Crystal  Space group  System  Method  Work function [eV]
(001)-oriented Zn2AgCu surface  P4/mmm  terminated by a half-occupied layer of Ag over Zn  r2SCAN  4.1